DFT results

r2SCAN+U predicts that B$_{2}$Ba$_{2}$CuO$_{6}$ [C2/m, #12] has a largest spin magnetic moment in an atom-centered sphere of 0.67 Bohr magnetons.